Computed values

Nb (niobium) in Im-3m, #229, isolated 0.48 nm thick (111) slab, 5 atomic layers, 300 K, current along [1-21]
functional: PBEsol on rescaled r²SCAN geometries
remark: not checked against measurements
Sharvin conductance per unit width with E$_F$ shifted by -0.2 eV: 4.15 G₀/nm
Sharvin conductance per unit width with E$_F$ shifted by -0.1 eV: 3.95 G₀/nm
Sharvin conductance per unit width with E$_F$ shifted by +0.1 eV: 4.13 G₀/nm
Sharvin conductance per unit width with E$_F$ shifted by +0.2 eV: 4.49 G₀/nm

isolated Mo atom on defective free-standing ML 1H-MoSe$_2$ (one V_Se, upper Se sublayer), at the transition state for passing through
functional: r²SCAN+rVV10
remark: the top is a crossing of two electronic states
height above the mid-plane of the sheet: -2.65 Å
q$_{Bader}$(Mo): 0.82 e
site-projected moment of Mo (Hirshfeld scheme): 2.54 μB
net spin moment: 2 μB
shortest Mo–Se interatomic distance: 2.36 Å
nearest-neighbour Mo-Mo distance: 2.72 Å